{"compound": "tetragonal germanium(IV) oxide", "system": "substitutional Al impurity at the Ge site adjacent to an O vacancy defect, charge 0, spin 1/2, about C2v symmetry, nucleus: O with 3 Ge at 1.88 to 1.91 Å, 3.28 Å from the atom with the most spin, mean of 4 alike", "method": "r2SCAN on HSE06 geometries", "remark": "this charge is never the stable one; in a test radical the isotropic part was over 25% off the all-electron value", "Fermi contact hyperfine coupling a_iso of ¹⁷O [MHz]": -6.90, "anisotropic part b of the ¹⁷O hyperfine interaction (A∥ = a_iso + 2b) [MHz]": -1.36}
{"compound": "ordered Hf0.5Zr0.5O2", "space_group": "Pc", "system": "substitutional Al impurity at the Hf site adjacent to a H interstitial defect, polar orthorhombic phase, Hf and Zr in alternate (001) planes, charge +1, spin 1/2, about C1 symmetry, nucleus: O with 2 Zr at 2.13 to 2.33 Å and 2 Hf at 2.17 to 2.22 Å, 2.75 Å from the atom with the most spin", "method": "PBEsol on HSE06 geometries", "remark": "a lower, rearranged state exists", "Fermi contact hyperfine coupling a_iso of ¹⁷O [MHz]": -2.15, "anisotropic part b of the ¹⁷O hyperfine interaction (A∥ = a_iso + 2b) [MHz]": -3.42, "¹⁷O nuclear quadrupole coupling e²Qq/h [MHz]": -1.36, "N↑ − N↓ in the atom's Voronoi cell [electrons]": 0.019}
{"compound": "baddeleyite-type hafnium(IV) oxide", "system": "substitutional Nb impurity at the Hf site adjacent to a substitutional Si impurity at the Hf site, charge -1, spin 1, about C1 symmetry, nucleus: O with 1 Si at 1.86 Å, 2 Hf at 2.23 to 2.36 Å and 1 Nb at 2.24 Å, 2.24 Å from the atom with the most spin", "method": "r2SCAN on HSE06 geometries", "remark": "in a test radical the isotropic part was over 25% off the all-electron value", "Fermi contact hyperfine coupling a_iso of ¹⁷O [MHz]": -3.91, "anisotropic part b of the ¹⁷O hyperfine interaction (A∥ = a_iso + 2b) [MHz]": 1.18}
{"compound": "corundum (aluminum(III) oxide)", "system": "substitutional Ca impurity at the Al site adjacent to a Cu interstitial defect, charge +1, spin 1/2, about C1 symmetry, nucleus: O with 4 Al at 1.88 to 2.09 Å and 1 Cu at 2.02 Å, 2.02 Å from the atom with the most spin", "method": "DD-PBE0 on HSE06 geometries", "Fermi contact hyperfine coupling a_iso of ¹⁷O [MHz]": -12.9, "anisotropic part b of the ¹⁷O hyperfine interaction (A∥ = a_iso + 2b) [MHz]": -6.18, "¹⁷O nuclear quadrupole coupling e²Qq/h [MHz]": 1.79, "N↑ − N↓ in the atom's Voronoi cell [electrons]": 0.026}
{"compound": "zinc monoxide (ZnO)", "system": "substitutional Ag impurity at the Zn site adjacent to a substitutional Mg impurity at the Zn site, charge 0, spin 1/2, about C1 symmetry, nucleus: O with 4 Zn at 1.98 to 2.00 Å, 3.05 Å from the atom with the most spin", "method": "r2SCAN on HSE06 geometries", "remark": "in a test radical the isotropic part was over 25% off the all-electron value", "Fermi contact hyperfine coupling a_iso of ¹⁷O [MHz]": -5.23, "anisotropic part b of the ¹⁷O hyperfine interaction (A∥ = a_iso + 2b) [MHz]": -2.28}
{"compound": "monoclinic zirconium(IV) oxide", "system": "substitutional Pd impurity at the Zr site, charge -1, spin 1/2, about C1 symmetry, nucleus: O with 1 Pd at 1.97 Å and 2 Zr at 2.06 to 2.09 Å, 1.97 Å from the atom with the most spin", "method": "r2SCAN on HSE06 geometries", "remark": "in a test radical the isotropic part was over 25% off the all-electron value", "Fermi contact hyperfine coupling a_iso of ¹⁷O [MHz]": -11.0, "anisotropic part b of the ¹⁷O hyperfine interaction (A∥ = a_iso + 2b) [MHz]": -3.30}
{"compound": "magnesium monoxide (MgO)", "system": "substitutional Ga impurity at the Mg site adjacent to an O vacancy defect, charge 0, spin 1/2, about C4v symmetry, nucleus: O with 6 Mg at 2.10 to 2.11 Å, 4.51 Å from the atom with the most spin, mean of 4 alike", "method": "r2SCAN on HSE06 geometries", "remark": "in a test radical the isotropic part was over 25% off the all-electron value", "Fermi contact hyperfine coupling a_iso of ¹⁷O [MHz]": -30.5, "anisotropic part b of the ¹⁷O hyperfine interaction (A∥ = a_iso + 2b) [MHz]": -3.16}
{"compound": "monoclinic gallium sesquioxide", "system": "substitutional Ag impurity at the Ga site, charge -1, spin 1/2, on the Ga site with 6 O at a mean 2.00 Å, about C1 symmetry, nucleus: O with 3 Ga at 1.85 to 2.07 Å and 1 Ag at 2.14 Å, 2.14 Å from the atom with the most spin", "method": "PBEsol on HSE06 geometries", "Fermi contact hyperfine coupling a_iso of ¹⁷O [MHz]": -46.8, "anisotropic part b of the ¹⁷O hyperfine interaction (A∥ = a_iso + 2b) [MHz]": -22.2, "¹⁷O nuclear quadrupole coupling e²Qq/h [MHz]": -2.02, "N↑ − N↓ in the atom's Voronoi cell [electrons]": 0.138}
{"compound": "bixbyite diindium trioxide", "system": "substitutional Zr impurity at the In site adjacent to interstitial O, charge 0, spin 1/2, on the In site with 6 O at a mean 2.19 Å, about C1 symmetry, nucleus: O with 1 Zr at 2.01 Å, 1 O at 2.09 Å and 1 In at 2.10 Å, part of the defect and with the most spin", "method": "HSE06", "remark": "this charge is never the stable one", "Fermi contact hyperfine coupling a_iso of ¹⁷O [MHz]": -48.0, "anisotropic part b of the ¹⁷O hyperfine interaction (A∥ = a_iso + 2b) [MHz]": -92.0, "¹⁷O nuclear quadrupole coupling e²Qq/h [MHz]": -9.41, "η_EFG": 0.49, "N↑ − N↓ in the atom's Voronoi cell [electrons]": 0.573, "s-orbital spin population in the atom's PAW sphere [electrons]": 0.010}
{"compound": "cubic Y2O3", "space_group": "Ia-3", "system": "Zr on Y's site next to a vacancy of O, charge 0, spin 1/2, on the Y site with 6 O at a mean 2.28 Å, about C1 symmetry, nucleus: O with 1 Zr at 2.14 Å and 3 Y at 2.24 to 2.30 Å, 2.14 Å from the atom with the most spin", "method": "PBEsol on HSE06 geometries", "Fermi contact hyperfine coupling a_iso of ¹⁷O [MHz]": -1.86, "anisotropic part b of the ¹⁷O hyperfine interaction (A∥ = a_iso + 2b) [MHz]": -2.82, "N↑ − N↓ in the atom's Voronoi cell [electrons]": 0.044}
{"compound": "alpha-quartz SiO2", "space_group": "P3221", "system": "interstitial Ir, charge 0, spin 1/2, about C1 symmetry, nucleus: O with 2 Si at 1.61 to 1.63 Å, 2.91 Å from the atom with the most spin", "method": "HSE06", "Fermi contact hyperfine coupling a_iso of ¹⁷O [MHz]": -7.65, "anisotropic part b of the ¹⁷O hyperfine interaction (A∥ = a_iso + 2b) [MHz]": -2.40, "¹⁷O nuclear quadrupole coupling e²Qq/h [MHz]": -5.48, "η_EFG": 0.06, "N↑ − N↓ in the atom's Voronoi cell [electrons]": 0.018, "s-orbital spin population in the atom's PAW sphere [electrons]": 0.001}
{"compound": "hexagonal lanthanum sesquioxide", "system": "substitutional N impurity at the O site adjacent to a substitutional Si impurity at the La site, charge +1, spin 1/2, on the O site with 6 La at a mean 2.73 Å, about Cs symmetry, nucleus: O with 4 La at 2.33 to 2.41 Å, 3.0 Å from the atom with the most spin, mean of 2 alike", "method": "HSE06", "remark": "this charge is never the stable one", "Fermi contact hyperfine coupling a_iso of ¹⁷O [MHz]": -0.17, "anisotropic part b of the ¹⁷O hyperfine interaction (A∥ = a_iso + 2b) [MHz]": -0.88, "¹⁷O nuclear quadrupole coupling e²Qq/h [MHz]": 0.29, "η_EFG": 0.89, "N↑ − N↓ in the atom's Voronoi cell [electrons]": 0.004, "p-orbital spin population in the atom's PAW sphere [electrons]": 0.003}
{"compound": "zircon-type hafnium(IV) silicate", "system": "antisite Si on the Hf sublattice adjacent to a Hf vacancy defect, charge 0, spin 1, about C1 symmetry, nucleus: O with 1 Si at 1.70 Å and 1 Hf at 2.38 Å, 3.08 Å from the atom with the most spin", "method": "HSE06", "Fermi contact hyperfine coupling a_iso of ¹⁷O [MHz]": -20.4, "anisotropic part b of the ¹⁷O hyperfine interaction (A∥ = a_iso + 2b) [MHz]": -65.3, "¹⁷O nuclear quadrupole coupling e²Qq/h [MHz]": -14.9, "η_EFG": 0.35, "N↑ − N↓ in the atom's Voronoi cell [electrons]": 0.886, "s-orbital spin population in the atom's PAW sphere [electrons]": 0.012}
{"compound": "tetragonal strontium titanium trioxide", "space_group": "I4/mcm", "system": "substitutional Cd impurity at the Ti site, charge -1, spin 1/2, about C1 symmetry, nucleus: O with 1 Ti at 1.81 Å, 1 Cd at 2.14 Å and 4 Sr at 2.58 to 3.04 Å, 5.01 Å from the atom with the most spin", "method": "DD-PBE0 on HSE06 geometries", "remark": "this charge is never the stable one; some of the distortion may be the host's own", "Fermi contact hyperfine coupling a_iso of ¹⁷O [MHz]": -4.22, "anisotropic part b of the ¹⁷O hyperfine interaction (A∥ = a_iso + 2b) [MHz]": -2.42, "¹⁷O nuclear quadrupole coupling e²Qq/h [MHz]": -1.52, "N↑ − N↓ in the atom's Voronoi cell [electrons]": 0.013}
{"compound": "rutile (titanium(IV) oxide)", "system": "substitutional Tc impurity at the Ti site, charge -1, spin 1, about D2h symmetry, nucleus: O with 2 Ti at 1.87 to 1.94 Å and 1 Tc at 2.05 Å, 2.05 Å from the atom with the most spin, mean of 4 alike", "method": "r2SCAN on HSE06 geometries", "remark": "in a test radical the isotropic part was over 25% off the all-electron value", "Fermi contact hyperfine coupling a_iso of ¹⁷O [MHz]": -2.83, "anisotropic part b of the ¹⁷O hyperfine interaction (A∥ = a_iso + 2b) [MHz]": -2.51}
{"compound": "InGaZnO4", "space_group": "P2/m", "system": "Hf on In's site next to Zn on Ga's site, Ga and Zn ordered in rows, charge +1, spin 1/2, on the In site with 6 O at a mean 2.19 Å, about Cs symmetry, nucleus: O with 3 Zn at 1.97 to 1.98 Å and 1 Ga at 1.99 Å, 2.65 Å from the atom with the most spin", "method": "PBEsol on HSE06 geometries", "remark": "not a gapped ground state in this method", "Fermi contact hyperfine coupling a_iso of ¹⁷O [MHz]": -3.03, "anisotropic part b of the ¹⁷O hyperfine interaction (A∥ = a_iso + 2b) [MHz]": -11.0, "¹⁷O nuclear quadrupole coupling e²Qq/h [MHz]": -1.42, "N↑ − N↓ in the atom's Voronoi cell [electrons]": 0.066}